{"formula": "tetragonal YHf2Al4 intermetallic", "sg": "I4/mmm", "case": "-0.8% (001) biaxial strain", "xc": "PBEsol", "calculated band gap [eV]": 0.00}
{"formula": "MgCd2HgS4", "sg": "I-42m", "xc": "PBEsol", "bulk modulus [GPa]": 60}
{"formula": "tetragonal nickel lithium zinc germanide Ni8Li3ZnGe4", "sg": "I4/mmm", "xc": "HSE06", "calculated band gap [eV]": 0.00}
{"formula": "monoclinic AsOF", "sg": "Cc", "case": "external pressure of 4 GPa", "xc": "r2SCAN+D3(BJ)", "calculated smallest direct gap [eV]": 4.621}
{"formula": "VW3", "sg": "Immm", "case": "-2.4% biaxial strain in the (010) plane, other dimensions held", "xc": "MS-B86bl", "density of states within about 0.2 eV of the Fermi level [states/eV per atom]": 0.387, "mean Fermi velocity [10⁵ m/s]": 7.518}
{"formula": "monoclinic magnesium aluminum niobium carbide MgAl2Nb6C3", "sg": "Cm", "case": "Cm configuration, 67% heteroatomic pairs", "xc": "r2SCAN+D3(BJ)", "density of states within about 0.4 eV of the Fermi level [states/eV per atom]": 0.354}
{"formula": "tetragonal MnFeNi4Ga2 intermetallic", "sg": "P4/mmm", "case": "[001] axis strained uniaxially by +3%", "xc": "HSE06", "remark": "doubtful: it relaxed to a cell whose proportions differ from the given one's by over 8%", "density of states within about 0.2 eV of the Fermi level [states/eV per atom]": 0.217, "spin polarisation near the Fermi level [%]": 7.24, "largest spin moment on one atom [μB]": 4.101, "energy relative to the unstrained cell [meV/atom]": 3.367, "uniaxial stress, positive in tension [GPa]": 2.414}
{"formula": "Mn3FeSn2F12", "sg": "C2", "xc": "SCAN+rVV10", "calculated band gap [eV]": 1.32}